- reaction Ta((CH3)3CN)(NH2)* → Ta((CH3)3CN)* + NH2* on N-terminated ε-TaN(10-11): rev-vdW-DF2 Ta-N distance in the transition state (breaking bond) 3.33 Å, magnitude of the transition state's imaginary frequency (rigid slab) 146 cm-1, net Bader charge on the adsorbate in the transition state -0.59 e, zero-point correction to the forward barrier -0.03 eV